Simulation summary

* Nb$_4$N$_3$ (I4/mmm), cadmium diffusion by exchange with a vacancy, substituting for Nb, as a complex with a vacant Nb site: r2SCAN (remark: not checked against measurements) solute–vacancy binding enthalpy at 0 K (positive when the pair is bound) 0.41 eV
* titanium nitride (Fm-3m), potassium diffusion by exchange with a vacancy, substituting for Ti, as a complex with a vacant Ti site: optB86b-vdW on r2SCAN geometries (remark: not checked against measurements) solute–vacancy binding enthalpy at 0 K (positive when the pair is bound) 0.01 eV
* zirconium disilicide (Cmcm), cobalt diffusion by exchange with a vacancy, replacing Si, paired with a vacancy on the Si sublattice, axis lengths c < a < b: optB86b-vdW on r2SCAN geometries (remark: not checked against measurements) solute–vacancy binding enthalpy at 0 K (positive when the pair is bound) 0.74 eV
* IrAl (Pm-3m), lanthanum diffusion by exchange with a vacancy, substituting for Al, as a complex with a vacant Al site: PBEsol on r2SCAN geometries (remark: not checked against measurements) solute–vacancy binding enthalpy at 0 K (positive when the pair is bound) 0.23 eV
* Ru$_2$Al$_3$ (I4/mmm), magnesium diffusion by exchange with a vacancy, substituting for Al, as a complex with a vacant Al site: r2SCAN (remark: not checked against measurements) solute–vacancy binding enthalpy at 0 K (positive when the pair is bound) 0.15 eV
* NbAl3 (I4/mmm), Pd migration by the vacancy mechanism, on Al's site, paired with a vacancy of Al: r2SCAN (remark: not checked against measurements) solute–vacancy binding enthalpy at 0 K (positive when the pair is bound) -0.22 eV
* niobium carbide (Fm-3m), palladium diffusion by exchange with a vacancy, substituting for C, as a complex with a vacant C site: optB86b-vdW on r2SCAN geometries (remark: not checked against measurements) solute–vacancy binding enthalpy at 0 K (positive when the pair is bound) 0.00 eV
* Mo3Al (Pm-3n), K migration by the vacancy mechanism, on Mo's site, paired with a vacancy of Mo: optB86b-vdW on r2SCAN geometries (remark: not checked against measurements) solute–vacancy binding enthalpy at 0 K (positive when the pair is bound) 2.51 eV
* titanium disilicide (Cmcm), chromium diffusion by exchange with a vacancy, on the Ti site, paired with a V_Ti, axes a < c < b: r2SCAN (remark: not checked against measurements) solute–vacancy binding enthalpy at 0 K (positive when the pair is bound) 0.06 eV
* molybdenum mononitride (Pnma), zinc diffusion by exchange with a vacancy, substituting for Mo, with an Mo vacancy partner, cell setting b < c < a: r2SCAN (remark: not checked against measurements; the perfect host can distort, which makes this less sure; a structure wasn't relaxed in its final electronic state) solute–vacancy binding enthalpy at 0 K (positive when the pair is bound) 0.48 eV
* dinickel silicide (Pnma), tantalum diffusion by exchange with a vacancy, substitutional on the Ni site, paired with a Ni vacancy, b < a < c setting: PBEsol on r2SCAN geometries (remark: not checked against measurements) solute–vacancy binding enthalpy at 0 K (positive when the pair is bound) 0.31 eV
* titanium diboride (P6/mmm), lanthanum diffusion by exchange with a vacancy, substituting for Ti, as a complex with a vacant Ti site: optB86b-vdW on r2SCAN geometries (remark: not checked against measurements; may not be converged with the cell's size) solute–vacancy binding enthalpy at 0 K (positive when the pair is bound) 0.34 eV
* rhodium silicide (Pnma), iridium diffusion by exchange with a vacancy, Ir on an Si site next to an Si vacancy, the lowest-energy complex having Ir shifted to Rh's site, axis order b < a < c: r2SCAN (remark: not checked against measurements; may not be converged with the cell's size; the host rearranges differently round the pair and the lone vacancy) solute–vacancy binding enthalpy at 0 K (positive when the pair is bound) 0.72 eV
* rhodium aluminide (Pm-3m), osmium diffusion by exchange with a vacancy, substituting for Rh, as a complex with a vacant Rh site: r2SCAN (remark: not checked against measurements) solute–vacancy binding enthalpy at 0 K (positive when the pair is bound) -0.06 eV
* IrO2 (P42/mnm), Mo migration by the vacancy mechanism, on Ir's site, paired with a vacancy of Ir: RPBE on r2SCAN geometries (remark: not checked against measurements) solute–vacancy binding enthalpy at 0 K (positive when the pair is bound) 1.53 eV
* RuTi (Pm-3m), hafnium diffusion by exchange with a vacancy, substituting for Ti, as a complex with a vacant Ti site: optB86b-vdW on r2SCAN geometries (remark: not checked against measurements) solute–vacancy binding enthalpy at 0 K (positive when the pair is bound) 0.10 eV
* titanium carbide (Fm-3m), beryllium diffusion by exchange with a vacancy, substituting for C, as a complex with a vacant C site: PBEsol on r2SCAN geometries (remark: not checked against measurements) solute–vacancy binding enthalpy at 0 K (positive when the pair is bound) 0.13 eV